{"compound": "fluorinated monoclinic HfO2(-111), with 18.3 F per nm²", "system": "F atom (in F3S, which has no bond to the surface; bonded to S; one of 3 alike) of reacted SF4 (split into F3S (with no bond to the surface) and F (on Hf)), coverage 0.76 per nm²", "method": "PBEsol ΔSCF on r2SCAN+rVV10 geometries", "remark": "its lab check passed, but had no case like this; the surface is metastable, as it has a lower form; other products may be lower", "core-level F 1s binding energy (from the vacuum level of the adsorbate-free surface, calibrated to one measured line) [eV]": 695.69}
{"compound": "Zr(NEtMe)4 adsorbed on chlorinated rutile TiO2(110), with 2.6 terminal Cl and 2.6 bridging Cl per nm²", "system": "0.44 intact molecules per nm²", "method": "r2SCAN+rVV10", "remark": "the gap nearly closes, so it's sensitive to the cell and method", "deformation energy of the surface [eV]": 0.71, "deformation energy of the adsorbate [eV]": 1.02, "interaction energy of the deformed adsorbate and surface [eV]": -3.46, "nonlocal dispersion term of the adsorption energy [eV]": -0.93}
{"compound": "amorphous Ga-Zn oxide (Ga:Zn = 5:1)", "system": "Ga atom (bonded to 4 O; 3.30 Å from the defect) at interstitial H (charge -1; as H on metal; nearest metals Ga at 1.6 Å, Ga at 2.3 Å, Ga at 2.8 Å, Ga at 2.9 Å and Zn at 3.0 Å)", "method": "HSE06 on r2SCAN geometries", "remark": "such values missed their lab check; a learned potential made the glass; usually not the lowest form at this charge", "quadrupole coupling C_Q of ⁷¹Ga [MHz]": -14.7}
{"compound": "SiI3N(CH3)2 on Si/Ti-terminated Ti5Si3(0001)", "method": "optB88-vdW//rev-vdW-DF2", "remark": "the same calculation in rev-vdW-DF2 missed its lab check on binding energies; the program warned about an electronic state", "harmonic free energy of adsorption at 10 Pa (200 °C) [eV]": -0.48, "harmonic free energy of adsorption at 10 Pa (300 °C) [eV]": -0.17, "harmonic free energy of adsorption at 10 Pa (400 °C) [eV]": 0.14}
{"compound": "F-43m InSb host with nitrogen incorporated at 3.12% of the antimony lattice positions (4.5×10²⁰ cm⁻³)", "system": "ordered neutral dopants, r2SCAN+rVV10 lattice parameters of the pristine host, spin-orbit coupling neglected", "method": "DFT (r2SCAN)", "remark": "not checked against measurements", "theoretical band gap of the undoped host [eV]": 0.112}
{"compound": "La2Si2O7 (amorphous)", "system": "reaction Si-O + H2 → Si-H + H-O of one molecule with one Si-O bond, first-order saddle point, one 1.61 Å bond chosen as representative, attacked Si (4 O), leaving O (1 Si, 2 La, at 100° and 143° to the bond)", "method": "r2SCAN+rVV10", "remark": "a learned potential made the glass; the attacked bond doesn't fully break", "Bader charge of the attacked Si [e]": 3.18, "Bader charge of the leaving O [e]": -1.46, "Bader charge of the molecule's attacking H [e]": -0.57, "Bader charge of the transferred H [e]": 0.49}
{"compound": "perovskite-phase SrZrO3 with Ge occupying 1 of the Zr sites in 8 formula units", "system": "sp. gr. P-1, zero applied stress, pseudo-cubic basis with c ≥ b ≥ a", "method": "DFT-PBEsol", "remark": "the same calculation in r2SCAN+rVV10 missed its lab check", "soft-mode frequency along a [cm-1]": 76, "soft-mode frequency along b [cm-1]": 80, "soft-mode frequency along c [cm-1]": 222, "soft-mode share of the ionic permittivity along a": 0.15, "soft-mode share of the ionic permittivity along b": 0.11, "soft-mode share of the ionic permittivity along c": 0.13}
{"compound": "amorphous InGaZnO4 slab bearing 6.9 OH per square nanometer of surface", "system": "band of the symmetric Si-H stretch of SiH2 bonded to two O (one mode per cell) at the reacting site after the step O-SiH2(NEt2)* + H2O → O-SiH2(OH)* + HNEt2 (earlier: SiH2(NEt2)2 binds at O-H and loses NEt2 as HNEt2), computational cell 1.2 nm² in area", "method": "r2SCAN+rVV10", "remark": "such values missed their lab check in r2SCAN+rVV10; one small patch, and a learned potential made the glass; the product may have lower forms", "harmonic wavenumber [cm-1]": 2154, "anharmonic wavenumber (Morse estimate) [cm-1]": 2075, "harmonic wavenumber with D in place of H [cm-1]": 1544}
{"compound": "amorphous 1:1:2 indium-gallium-zinc oxide", "system": "Zn atom (bonded to 5 O; 3.27 Å from the defect) at an O vacancy with one H 3.1 Å away (charge -1; as H on metal; the missing O was bonded to 2 Ga and 1 Zn; the metals nearest to the vacant site are In at 1.8 Å, Zn at 2.1 Å, Ga at 2.7 Å, In at 3.0 Å and Ga at 3.1 Å)", "method": "DFT (r2SCAN)", "remark": "such values missed their lab check; a learned potential made the glass; it may ionize in a larger cell; metals trap two of the electrons, and in HSE06 such forms are almost never as stable as charge +1", "quadrupole coupling C_Q of ⁶⁷Zn [MHz]": -22.5, "field-gradient asymmetry η": 0.40}
{"compound": "amorphous 1:4:1 indium-gallium-zinc oxide", "system": "O atom (bonded to 2 In, 1 Ga and 1 Zn; 3.67 Å from the defect) at interstitial H (charge -1; as a hydroxyl; nearest metals Zn at 2.7 Å, In at 2.7 Å, In at 3.1 Å, Zn at 3.2 Å and Ga at 3.3 Å)", "method": "HSE06 on r2SCAN geometries", "remark": "such values missed their lab check; a learned potential made the glass; metals trap two of the electrons, and in HSE06 such forms are almost never as stable as charge +1", "quadrupole coupling C_Q of ¹⁷O [MHz]": -3.07}
{"compound": "reaction 10 HfCp2Cl2(g) + 2 Si2Cl6(g) + 57/2 H2(g) → Hf5Si4(s) + 5 HfCl4(g) + 85/2 C2H2(g) + 15 CH4(g) + 12 HCl(g)", "method": "optB88-vdW//rev-vdW-DF2", "remark": "this method missed its lab check, putting depositions too far uphill", "electronic reaction energy [eV]": 96.65, "reaction free energy with each gas at 1 bar (200 °C) [eV]": 64.98, "reaction free energy with each gas at 1 bar (300 °C) [eV]": 58.57, "reaction free energy with each gas at 1 bar (400 °C) [eV]": 52.22}
{"compound": "N dangling bond (backed by three Si) near the interface of Si3N4 on Si(111)", "system": "5.2 Å into the amorphous Si3N4 from interface 1, total charge 0, reaction: N-H → bare N + H on a nearby anion", "method": "HISS", "remark": "one path at one site in one model; not checked against measurements", "forward barrier [eV]": 0.90, "reverse barrier [eV]": 0.64, "reaction energy (final less initial state) [eV]": 0.26}
{"compound": "alpha-Al2O3", "space_group": "R-3c", "system": "Ga_Al–Cu_i, charge 0, spin 1/2, about C3 symmetry, nucleus: Al with 6 O at 1.87 to 1.95 Å and 1 Cu at 2.28 Å, 4.37 Å from the atom with the most spin", "method": "PBEsol on HSE06 geometries", "remark": "this charge is never the stable one", "quadrupole coupling eQVzz/h of ²⁷Al [MHz]": -3.29, "net spin on the atom (in its Voronoi cell) [electrons]": 0.002}
{"compound": "SiO2 on Si0.75Ge0.25(110) strained to the silicon lattice", "system": "Si dangling bond (backed by three Si, a centre of the Pb family) with added O near the interface, at a depth of 0.8 Å in the Si0.75Ge0.25 from interface 2", "method": "hybrid DFT (HSE06)", "remark": "one site in one model; the passivant also bonds to other atoms", "net spin moment (charge state -1) [μB]": 0.00, "length of the O atom's shortest bond, to Si (charge state -1) [Å]": 1.607, "intrinsic atomic orbital (IAO) charge of the O atom (charge state -1) [e]": -0.91}
{"compound": "4H-CSi", "system": "Be_Si–Sc_Si, 4H polytype, charge 0, spin 1/2, on the quasi-cubic site of Si and the quasi-cubic site of Si, about C1 symmetry, nucleus: Si with 3 C at 1.81 to 1.83 Å, 2.93 Å from the atom with the most spin", "method": "DD-PBE0 on HSE06 geometries", "net spin on the atom (in its Voronoi cell) [electrons]": 0.050}
{"compound": "surface reaction CHCHCCHCH2CHC(ads) + O(ads) → CCHCH2CHCCHC(ads) + OH(ads) on Pt(111)", "method": "r2SCAN+rVV10//rev-vdW-DF2", "remark": "the same calculation in rev-vdW-DF2 missed its lab check", "activation barrier from the separately adsorbed reactants [eV]": 1.74}
{"compound": "amorphous 1:3:2 indium-gallium-zinc oxide", "system": "O atom (bonded to 1 In and 2 Zn; to 1 In and 3 Zn without the defect; 3.45 Å from the defect) at an O vacancy with one H 3.9 Å away (charge -1; as H on metal; the missing O was bonded to 2 Ga and 1 Zn; the metals nearest to the vacant site are Zn at 1.2 Å, Ga at 1.8 Å, Ga at 2.2 Å, Zn at 3.1 Å and Zn at 3.6 Å)", "method": "HSE06 on r2SCAN geometries", "remark": "such values missed their lab check; a learned potential made the glass; metals trap two of the electrons, and in HSE06 such forms are almost never as stable as charge +1; includes a lasting rearrangement of the glass", "quadrupole coupling C_Q of ¹⁷O [MHz]": -6.01}
{"compound": "amorphous Mo54N36O10 (a-Mo54N36O10)", "system": "rapidly cooled from the liquid state", "method": "DFT-PBEsol", "remark": "not fully relaxed; a learned potential made the glass", "density [g/cm³]": 8.20}
{"compound": "bare Mo(110) slab", "system": "surface Mo atom (bonded to H and 10 Mo; level with the adsorbate-free surface's top heavy atom; one of 2 alike) beside reacted SiH2(NHtBu)2 (split into C8H21N2Si (on Mo) and H (on Mo)), adsorption density 0.65 nm⁻²", "method": "PBEsol ΔSCF on r2SCAN+rVV10 geometries", "remark": "its lab check passed, but had no case like this; other products may be lower", "core-level Mo 3d5/2 binding energy (from the Fermi level, calibrated to one measured line) [eV]": 227.70, "core-level Mo 3d5/2 binding-energy shift (relative to the substrate's own line) [eV]": -0.19}
{"compound": "Al(N(CH3)2)2* + CuI* → Al(N(CH3)2)2I* + Cu* on the Al/Cu-terminated (101) surface of θ-CuAl2", "method": "harmonic transition-state theory on optB88-vdW//rev-vdW-DF2", "remark": "the same calculation in rev-vdW-DF2 missed its lab check on barriers; the surface itself rearranges", "log10 of the forward rate constant in s⁻¹ (200 °C, per site at unit coverages)": 11.6, "log10 of the forward rate constant in s⁻¹ (300 °C, per site at unit coverages)": 11.7, "log10 of the forward rate constant in s⁻¹ (400 °C, per site at unit coverages)": 11.8, "log10 of the backward rate constant in s⁻¹ (300 °C, per site at unit coverages)": 8.7}
{"compound": "superlattice of alternating rutile TiO2 and SnO2 layers in the (101) orientation", "system": "3/1 cation-layer stacking, stress-free Pc structure, axes of the ideal rutile cell", "method": "DFT-PBEsol", "remark": "not checked against measurements; the rutile cell can't hold a distortion that may lower it; functionals disagree on whether it's polar; undoped rutile TiO2 comes out much too soft", "mean polar displacement of Ti along a [Å]": 0.022, "mean polar displacement of Ti along b [Å]": 0.000, "mean polar displacement of Ti along c [Å]": 0.013}
{"compound": "reaction Al(CH3)2Cl* → Al(CH3)Cl* + CH3* on Al-terminated RuAl(100) precovered with 3.1 (Cp) per nm²", "system": "slab area 1.61 × 10⁻¹⁴ cm² per cell", "method": "rev-vdW-DF2", "remark": "this method missed its lab check on clean surfaces' barriers; the saddle has no imaginary mode on a rigid slab; it binds differently on the clean surface; the clean surface's cell may differ in width", "energy of the transition state less that on the clean surface, both relative to the gas [eV]": 1.27}
{"compound": "monoclinic ZrO2", "space_group": "P21/c", "system": "Rh on Zr's site, charge 0, spin 1/2, about C1 symmetry, nucleus: Zr with 7 O at 2.07 to 2.27 Å, 3.61 Å from the atom with the most spin", "method": "hybrid DFT (HSE06)", "remark": "hardly checked against measurements for such a metal; the isotropic part is numerically unsure by about 3 MHz; the isotropic part lacks core polarization", "isotropic ⁹¹Zr hyperfine coupling a [MHz]": -3.78}
{"compound": "InP (indium phosphide)", "system": "Be_In–V_P, charge 0, atom: Be with 3 P at 2.14 Å, part of the defect", "method": "HSE06 ΔSCF on r2SCAN geometries", "remark": "such values missed their lab check, which had only other elements; one k-point can split like atoms by about 0.3 eV", "core-level Be 1s binding-energy shift (relative to Be on In's site at charge -1) [eV]": 0.62}
{"compound": "Ni2Si (nickel silicide)", "space_group": "Pnma", "system": "freestanding 0.74 nm (100) film, 18-layer slab, Ni-terminated on both sides, outermost Ni–Ni interlayer spacing 0.63 Å before relaxation, transport along [010] at 300 K", "method": "PBEsol on rescaled r2SCAN geometries", "remark": "not checked against measurements", "ballistic conductance per width [G₀/nm]": 7.46, "ballistic conductance per cross-sectional area [×10¹⁵ S/m²]": 0.781, "ratio to the bulk's ballistic conductance per area": 1.18, "ratio to the bulk's conductivity (at the same constant relaxation time)": 1.06}
{"compound": "an adlayer of cod on Rh(100)", "system": "1.16 nm² cell, cod: 1,5-cyclooctadiene", "method": "r2SCAN+rVV10//rev-vdW-DF2", "remark": "not checked against measurements; lies above a mixture of thinner and denser layers in rev-vdW-DF2", "mean adsorption energy per adsorbate (negative if bound) (2.6 per nm²) [eV]": -2.25}
{"compound": "B at the Σ11 (332)[1-10] symmetric tilt grain boundary in bcc W", "system": "interstitial, 1.06 solute atoms per nm²", "method": "LAK + Landauer transport", "remark": "the same calculation in r2SCAN missed its lab check on pure metals' clean boundaries; the functionals differ widely on the added resistance; may not be converged", "specific resistance added to the clean boundary's [fΩ m²]": -0.18, "specific resistance [fΩ m²]": 2.05, "mean electron reflection probability [%]": 60.0, "Landauer conductance per area [×10¹⁵ S/m²]": 0.2933}
{"compound": "clean InN(0001)-(2×2) with In adatoms", "system": "reaction N2H4(g) → N2H3* + H* (dissociative adsorption; N2H3 goes to the In rest atom and H to the In adatom) at an adatom and the nearest rest atom (bare In and bare In), slab model with a 1.30 nm² lateral cell", "method": "rev-vdW-DF2//r2SCAN+rVV10", "remark": "not checked against measurements; its electronic state is in doubt", "reaction energy (from the separated reactants to the product) [eV]": -0.93}
{"compound": "surface reaction AlH(CH3)2(ads) → Al(CH3)2(ads) + H(ads) on Al/Sc-terminated Al3Sc(111) initially covered with N(CH3)2 at 4.3 per nm²", "system": "slab area 1.16 × 10⁻¹⁴ cm² per cell", "method": "r2SCAN+rVV10//rev-vdW-DF2", "remark": "the same calculation in rev-vdW-DF2 missed its lab check on clean surfaces' barriers; it binds differently on the clean surface", "energy of the transition state less that on the clean surface, both relative to the gas [eV]": 0.28}
{"compound": "Ru(acac)3 adsorbed on Ru(0001) precovered with 5.0 CH3 per nm²", "system": "1.59 nm² cell, acac: acetylacetonate", "method": "r2SCAN+rVV10//rev-vdW-DF2", "remark": "the same calculation in rev-vdW-DF2 missed its lab check on clean surfaces", "adsorption energy (negative if bound) [eV]": -1.63, "change in adsorption energy from the clean surface (positive if weaker) [eV]": 2.17}
{"compound": "free-standing (01-11) film of hexagonal La2O3, space group P-3m1, 6 cation layers thick", "system": "indexed on a 3.9 × 3.9 × 6.1 Å cell, 2×1 supercell, 1 O per face each replaced by 2 Cl, per 55 Å² cell", "method": "r2SCAN+rVV10", "remark": "not checked against measurements", "mean bond length of Cl bound to 2 cations (at the surface) [Å]": 2.87, "mean Bader charge of Cl bound to 2 cations (at the surface) [e]": -0.76, "mean bond length of Cl bound to 3 cations (at the surface) [Å]": 2.97, "mean Bader charge of Cl bound to 3 cations (at the surface) [e]": -0.77, "mean bond length of O bound to 3 cations (at the surface) [Å]": 2.36, "mean Bader charge of O bound to 3 cations (at the surface) [e]": -1.35}
{"compound": "clean Si(001)-2×1 at an in-plane strain of −3.0%", "system": "neutral Te atom on Si's site, slab model with a 2.22 nm² lateral cell", "method": "rev-vdW-DF2//r2SCAN+rVV10", "remark": "r2SCAN+rVV10 missed its lab check; may include the trapping of the dopant's carrier", "segregation energy from the ninth atomic layer to the second atomic layer (negative if favourable) [eV]": -1.22, "segregation energy from the ninth atomic layer to the third atomic layer (between the dimer rows) (negative if favourable) [eV]": -0.50, "segregation energy from the ninth atomic layer to the fourth atomic layer (between the dimer rows) (negative if favourable) [eV]": -0.49, "segregation energy from the ninth atomic layer to the sixth atomic layer (negative if favourable) [eV]": -0.18}